First-principles data

Ba2TaO4 (space group I4/mmm), -1.6% uniaxial strain along [001] / HSE12s / DOS within ~0.2 eV of E_F 0.246 states/eV per atom / strain-induced change in total energy 2.405 meV per atom / uniaxial tensile stress (negative in compression) -2.768 GPa
Ca2MnO4 (space group I4/mmm) / hybrid DFT (HSE06) (remark: not the ground state; doubtful: it includes the strain energy of another functional's geometry) / heat of formation -2.53 eV atom⁻¹
In2GaAlP4 (space group R3m), +1.6% biaxial strain in the (0001) plane, other dimensions held / DFT (LDA) / hole effective mass (harmonic mean over directions) 0.181 mₑ
Ta4Mo2C3 (space group P3m1) / PET-OMat-S (machine-learned potential) / V/N 13.5 A^3/atom